With r2SCAN+rVV10, we obtain for a neutral Ga vacancy in LiGaSe2 (Pna21) (Ga-rich) a defect formation energy of 4.57 eV.

With r2SCAN meta-GGA, we obtain for a neutral Se vacancy in ScGeSe (P4/nmm) (Se-rich) a defect formation energy of 2.23 eV.

Calculations on a neutral oxygen vacancy (V_O) in orthorhombic LaInO3 (Pnma) (oxygen-rich environment) with r2SCAN meta-GGA yield a defect formation energy of 4.96 eV.

Calculations on a neutral S vacancy in Ba2Zr3S8 (C2/m) (S-rich) with r2SCAN+rVV10 yield a defect formation energy of 3.66 eV.

Calculations on a neutral tellurium vacancy (V_Te) in InSb2Te (P4/mmm) (tellurium-rich environment) with r2SCAN+rVV10 yield a defect formation energy of 1.69 eV.

With r2SCAN meta-GGA, we obtain for a neutral nitrogen vacancy (V_N) in Ti8N5 (P-4m2) (nitrogen-rich environment) a defect formation energy of 2.95 eV.

Calculations on a neutral palladium vacancy (V_Pd) in TbPdGe (Imm2) (palladium-rich environment) with r2SCAN meta-GGA yield a defect formation energy of 1.98 eV.

With r2SCAN+rVV10, we obtain for a neutral S vacancy in In2GeS (I-42d) (S-rich) a defect formation energy of 2.90 eV.

With DFT (PBEsol), we obtain for a neutral nitrogen vacancy (V_N) in TiN (nitrogen-rich environment) a defect formation energy of 2.80 eV.

With r2SCAN+rVV10, we obtain for a neutral cadmium vacancy (V_Cd) in ordered Mg0.5Cd0.5SiAs2 (I-4) (cadmium-rich environment) a defect formation energy of 2.71 eV.

With r2SCAN meta-GGA, we obtain for a neutral copper vacancy (V_Cu) in AgCuS (Pnma) (copper-rich environment) a defect formation energy of 0.05 eV.

Calculations on a neutral manganese vacancy (V_Mn) in Ba4Mn3O10 (Cmce) (manganese-rich environment) with r2SCAN+U yield a defect formation energy of 8.45 eV.